Computed values

When Si (100) covered by ZnGa2Te4 (100) is calculated with r2SCAN+rVV10 with HSE06 band edges, the valence-band edge of the film above that of the substrate is 0.116 eV and the conduction-band edge of the film above that of the substrate is 0.540 eV. When P63/mmc BN(0001) on F-43m GaP(110) is calculated with r2SCAN+rVV10 with HSE06 band edges, the valence-band edge of the film above that of the substrate is -1.30 eV and the conduction-band edge of the film above that of the substrate is 2.01 eV. We ran r2SCAN+rVV10 with HSE06 band edges on F-43m CdS(110) on I-42d CuAlTe2(110) and found that its valence-band edge of the film above that of the substrate is -1.42 eV and its conduction-band edge of the film above that of the substrate is -1.42 eV. We ran r2SCAN+rVV10 with HSE06 band edges on Mg2Si (110) covered by BaSrTi2O6 (100) [perovskite (110)] and found that its valence-band edge of the film above that of the substrate is -3.17 eV and its conduction-band edge of the film above that of the substrate is -0.399 eV. We ran r2SCAN+rVV10 with HSE06 band edges on BaSe3 (001) covered by polar orthorhombic ZrO2 (100) and found that its valence-band edge of the film above that of the substrate is -2.25 eV and its conduction-band edge of the film above that of the substrate is 1.40 eV. When YCuS2 (100) covered by BaNb2O6 (001) is calculated with r2SCAN+rVV10 with HSE06 band edges, the valence-band edge of the film above that of the substrate is -3.35 eV and the conduction-band edge of the film above that of the substrate is -1.66 eV. When I41/amd ZrSiO4(100) on F-43m CdSe(110) is calculated with r2SCAN+rVV10 with HSE06 band edges, the valence-band edge of the film above that of the substrate is -2.79 eV and the conduction-band edge of the film above that of the substrate is 2.31 eV. When Cu3AsS4 (110) covered by KDyS2 (10-11) is calculated with r2SCAN+rVV10 with HSE06 band edges (remark: 4f levels left out), the valence-band edge of the film above that of the substrate is -0.835 eV and the conduction-band edge of the film above that of the substrate is 1.36 eV.